compound; space group; case; theory; remark; result
orthorhombic In₂Sc₂YN₅; Imm2, No. 44; -; SevenNet-l3i5 (machine-learned potential); without LO-TO splitting; top optical phonon 559 cm-1
GaAl2N3; Immm; -; r2SCAN meta-GGA; -; hole mass (harmonic mean over directions) 0.720 m_e
rhombohedral GePb₂C₂; R3m, No. 160; -; PET-OMAD-S (machine-learned potential); -; volume 18.4 Å³/atom
orthorhombic Al₂B₂N₃As; Pmm2, No. 25; P = 4 GPa; DFT (PBEsol); doubtful; hole mass (harmonic mean over directions) 1.112 m_e
monoclinic PtZrSe₄; P2/m, No. 10; -; r2SCAN+rVV10; -; lowest optical phonon at the zone centre (negative if imaginary) -104.7 cm⁻¹
rhombohedral NbTa₂N₃; R32, No. 155; biaxially strained by -0.8% in the (101̄0) plane; SevenNet-l3i5 (machine-learned potential); -; lowest optical phonon at the zone centre (negative if imaginary) 155.4 cm⁻¹
In3Ga3NAs5; Pm; -0.8% uniaxial strain along [001]; DFT (PBEsol); -; volume 22.9 Å³/atom
Al2Cu; I4/mmm; +2% uniaxial strain along [100], other dimensions held; DFT (PBE); -; "density of states within about 0.2 eV of the Fermi level 0.371 states/eV per atom; uniaxial stress, positive in tension 3.125 GPa"
Co2Ni; Cm; +3% uniaxial strain along [001], other dimensions held; PET-OMat-S (machine-learned potential); -; "energy relative to the unstrained cell 8.562 meV/atom; uniaxial stress, positive in tension 8.289 GPa"
anatase-type zirconia; I4₁/amd, No. 141; [001] axis strained uniaxially by -1%; DFT (PBEsol); -; "energy relative to the unstrained cell 0.637 meV/atom; uniaxial stress, positive in tension -1.276 GPa"
rhombohedral Zn₄PbSeTe₄; R3m, No. 160; -; DFT (PBEsol); -; mean electron mass 0.63 m_e
monoclinic NiPd₃Co₂Fe₂; P2/m, No. 10; biaxially strained by -0.8% in the (001) plane; DFT (PBE); -; "longest distance from Co to its first shell of neighbours 2.719 Å; strain normal to the (001) plane 0.495 %"
tetragonal CuY₂S₄; I4/mmm, No. 139; -; DFT (PBEsol); -; volume 19.4 Å³/atom
hexagonal GaNaSeTe; P6̄m2, No. 187; using the InGaSeTe cell parameters; DFT-LDA; -; density of states within about 0.2 eV of the Fermi level 0.745 states/eV per atom
MnFePt6; Fm-3m; -; DFT (PBEsol); -; net moment 1.08 μB/atom
monoclinic AlIn₂N₃; Cm, No. 8; -; r2SCAN meta-GGA; -; theoretical smallest direct gap 0.950 eV